DFT results

stannite Cu<sub>2</sub>HgSnS<sub>4</sub> | r2SCAN | interband contribution to ε<sub>2</sub> at 0.5 eV: 3.6 | interband contribution to ε<sub>2</sub> at 0.75 eV: 3.3 | interband contribution to ε<sub>2</sub> at 1 eV: 3.5 | interband contribution to ε<sub>2</sub> at 1.25 eV: 4.1 | interband contribution to ε<sub>2</sub> at 1.5 eV: 5.6 | interband contribution to ε<sub>2</sub> at 2 eV: 5.3
yttrium tin sulfide (Y<sub>5</sub>SnS<sub>4</sub>) (I4/m, #87) | r2SCAN | interband contribution to ε<sub>2</sub> at 3 eV: 6.7 | interband contribution to ε<sub>2</sub> at 5 eV: 5.5
lanthanum rhodium germanide (LaRh<sub>3</sub>Ge<sub>2</sub>) (Imma, #74) | r2SCAN | interband contribution to ε<sub>2</sub> at 0.5 eV: 55 | interband contribution to ε<sub>2</sub> at 0.75 eV: 45 | interband contribution to ε<sub>2</sub> at 1 eV: 31 | interband contribution to ε<sub>2</sub> at 1.25 eV: 31 | interband contribution to ε<sub>2</sub> at 1.5 eV: 30 | interband contribution to ε<sub>2</sub> at 2 eV: 21
Mg-Hf-Zn compound Mg<sub>2</sub>HfZn<sub>6</sub> (Immm, #71) | r2SCAN | interband contribution to ε<sub>2</sub> at 0.5 eV: 77 | interband contribution to ε<sub>2</sub> at 0.75 eV: 68 | interband contribution to ε<sub>2</sub> at 1 eV: 59 | interband contribution to ε<sub>2</sub> at 1.25 eV: 45 | interband contribution to ε<sub>2</sub> at 1.5 eV: 32 | interband contribution to ε<sub>2</sub> at 2 eV: 22
Ag-In-Ga compound Ag<sub>6</sub>In<sub>5</sub>Ga (Immm, #71) | r2SCAN | interband contribution to ε<sub>2</sub> at 0.5 eV: 62 | interband contribution to ε<sub>2</sub> at 0.75 eV: 21 | interband contribution to ε<sub>2</sub> at 1 eV: 14 | interband contribution to ε<sub>2</sub> at 1.25 eV: 13 | interband contribution to ε<sub>2</sub> at 1.5 eV: 14 | interband contribution to ε<sub>2</sub> at 2 eV: 13
Y-Ni-Al compound YNi<sub>2</sub>Al (Pmma, #51) | r2SCAN | interband contribution to ε<sub>2</sub> at 0.5 eV: 79 | interband contribution to ε<sub>2</sub> at 0.75 eV: 55 | interband contribution to ε<sub>2</sub> at 1 eV: 40 | interband contribution to ε<sub>2</sub> at 1.25 eV: 31 | interband contribution to ε<sub>2</sub> at 1.5 eV: 25 | interband contribution to ε<sub>2</sub> at 2 eV: 16
Zr-Ta-Ni compound Zr<sub>3</sub>TaNi<sub>2</sub> (Fmm2, #42) | r2SCAN | interband contribution to ε<sub>2</sub> at 3 eV: 16 | interband contribution to ε<sub>2</sub> at 5 eV: 8.5
V-Rh compound V<sub>3</sub>Rh<sub>7</sub> (C2/m, #12) | r2SCAN | interband contribution to ε<sub>2</sub> at 0.5 eV: 94 | interband contribution to ε<sub>2</sub> at 0.75 eV: 68 | interband contribution to ε<sub>2</sub> at 1 eV: 75 | interband contribution to ε<sub>2</sub> at 1.25 eV: 70 | interband contribution to ε<sub>2</sub> at 1.5 eV: 65 | interband contribution to ε<sub>2</sub> at 2 eV: 55
Mg-Mn-Pt compound MgMnPt<sub>6</sub> (P4/mmm, #123) | r2SCAN | interband contribution to ε<sub>2</sub> at 0.5 eV: 54 | interband contribution to ε<sub>2</sub> at 0.75 eV: 58 | interband contribution to ε<sub>2</sub> at 1 eV: 44 | interband contribution to ε<sub>2</sub> at 1.25 eV: 33 | interband contribution to ε<sub>2</sub> at 1.5 eV: 28 | interband contribution to ε<sub>2</sub> at 2 eV: 23
ScInAl (P-6m2) | r2SCAN | interband contribution to ε<sub>2</sub> at 3 eV: 19 | interband contribution to ε<sub>2</sub> at 5 eV: 7.6
Mg-Hf-Pd compound Mg<sub>4</sub>HfPd<sub>5</sub> (P4/mmm, #123) | r2SCAN | interband contribution to ε<sub>2</sub> at 3 eV: 6.5 | interband contribution to ε<sub>2</sub> at 5 eV: 5.7
Mg-Cu-Ga compound Mg<sub>2</sub>CuGa<sub>8</sub> (P4/mmm, #123) | r2SCAN | interband contribution to ε<sub>2</sub> at 0.5 eV: 181 | interband contribution to ε<sub>2</sub> at 0.75 eV: 106 | interband contribution to ε<sub>2</sub> at 1 eV: 67 | interband contribution to ε<sub>2</sub> at 1.25 eV: 45 | interband contribution to ε<sub>2</sub> at 1.5 eV: 38 | interband contribution to ε<sub>2</sub> at 2 eV: 26